First-principles data

TaPt2 in Cmcm, +1.5% shear strain between [001] and [100] / PET-MAD-S 1.6 (machine-learned potential) / lowest optical phonon frequency at Γ (imaginary shown as negative) 59.38 cm⁻¹
Hg3MgZn3Se7 in P1 / HSE06 hybrid DFT / cell volume per atom 26.1 Å^3/atom